First-principles data

| crystal | space group | system | theory | remark | formation energy [eV] |
|---|---|---|---|---|---|
| Al₅IrHf | P4/mmm | neutral antisite hafnium on the iridium sublattice (Hf_Ir), 56-atom supercell, referenced to the pure elements | r2SCAN | - | 5.26 |
| Ba2Sr8Mg | P4/mmm | neutral Ba vacancy, 33-atom cell, from the pure elements | r2SCAN | - | 1.13 |
| LaHfNO2 | I212121 | neutral N vacancy, 30-atom cell, from the pure elements | r²SCAN+D3(BJ) | doubtful: it includes the strain energy of another functional's geometry | 4.81 |
| ordered Sn₀.₅Ge₁.₅C | P3m1 | neutral germanium vacancy (V_Ge) (site 1 of 3), 24-atom supercell, referenced to the pure elements | PBEsol | - | 0.26 |
| Cu₃SbSe₄ | P4̄3m | neutral antisite antimony on the selenium sublattice (Sb_Se), 32-atom supercell, referenced to the pure elements | HSE06 | doubtful: it includes the strain energy of another functional's geometry | 1.45 |
| Sr2Pd3AlSi4 | P-4m2 | neutral Si-on-Pd antisite (5-fold site), 30-atom cell, from the pure elements | PBEsol | - | 0.87 |
| ordered PtSSe₀.₆Te₀.₄ | P3m1 | neutral tellurium vacancy (V_Te) (site 2 of 2), 45-atom supercell, referenced to the pure elements | r²SCAN+D3(BJ)-ATM | - | 1.46 |
| Sc6InGa5 | Immm | neutral Sc-on-Ga antisite (site 1 of 3), 24-atom cell, from the pure elements | N12 | doubtful: it includes the strain energy of another functional's geometry | 0.90 |
| ordered Ti₅Ge₁.₅Si₁.₅ | Amm2 | neutral silicon vacancy (V_Si) (site 2 of 2), 32-atom supercell, referenced to the pure elements | r²SCAN+SOC | doubtful: it includes the strain energy of another functional's geometry | 4.17 |
| GaTl₂LiF₆ | P3̄m1 | neutral antisite gallium on the thallium sublattice (Ga_Tl), 30-atom supercell, referenced to the pure elements | LDA | doubtful: it includes the strain energy of another functional's geometry | 0.48 |
| wurtzite-stannite MnCu₂GeSe₄ | - | neutral fluorine at an interstitial site (Fᵢ), 32-atom supercell, referenced to the pure elements | vdW-DF-C09 | doubtful: it includes the strain energy of another functional's geometry | -2.72 |
| AlAsSe₃ | C2/m | neutral antisite aluminum on the arsenic sublattice (Al_As), 30-atom supercell, referenced to the pure elements | HSE06+D3(BJ) | doubtful: it includes the strain energy of another functional's geometry | -1.63 |
| In3GaAl4P8 | Pm | neutral P vacancy (site 2 of 8), 32-atom cell, from the pure elements | PBEsol | doubtful | 3.54 |
| vacancy-ordered double perovskite ZrRb₂Cl₆ | Fm3̄m | neutral hydrogen at an interstitial site (Hᵢ), 36-atom supercell, referenced to the pure elements | WC | doubtful: it includes the strain energy of another functional's geometry | 2.16 |
| FeCr₃Mn₂O₈ | R3̄m | neutral chromium vacancy (V_Cr), 28-atom supercell, referenced to the pure elements | r2SCAN | - | 6.41 |
| ordered Sn₀.₅Ge₀.₄Si₀.₁ | Cm | neutral tin vacancy (V_Sn) (site 1 of 5), 30-atom supercell, referenced to the pure elements | PET-OMat-S (machine-learned potential) | - | 1.66 |
| Sc3Pd12Sb | P4/mmm | neutral Sc vacancy (site 2 of 2), 32-atom cell, from the pure elements | r2SCAN | - | 5.04 |
| ZnSn₂O₃ | Pmmn | neutral oxygen vacancy (V_O) (next to 2 Sn and 2 Zn), 24-atom supercell, referenced to the pure elements | HSE06 | doubtful: it includes the strain energy of another functional's geometry | 3.67 |
| CaMg2Ti2O7 | Imm2 | neutral O vacancy (site 4 of 4), 24-atom cell, from the pure elements | r2SCAN | - | 5.94 |
| Pb₄MgSe₅ | C2/m | neutral antisite magnesium on the lead sublattice (Mg_Pb) (site 1 of 2), 30-atom supercell, referenced to the pure elements | LAK | doubtful: it includes the strain energy of another functional's geometry | -1.30 |
| ordered Hg₀.₃₇₅Zn₀.₆₂₅S₀.₇₅Se₀.₂₅ | P3m1 | neutral selenium vacancy (V_Se) (site 1 of 2), 48-atom supercell, referenced to the pure elements | vdW-DF3-opt2 | doubtful: it includes the strain energy of another functional's geometry | 0.29 |
| TaNb2Ir | P42/mmc | neutral Ir-on-Ta antisite, 32-atom cell, from the pure elements | r2SCAN | - | -0.03 |
| Ga₃Sc₁₀Sb₃ | P6̄2m | neutral antisite scandium on the antimony sublattice (Sc_Sb), 32-atom supercell, referenced to the pure elements | r²SCAN+SOC | doubtful: it includes the strain energy of another functional's geometry | 3.96 |
| BaGa | P63/mmc | neutral Ga vacancy, 24-atom cell, Ba-rich | SCAN | doubtful: it includes the strain energy of another functional's geometry | 0.06 |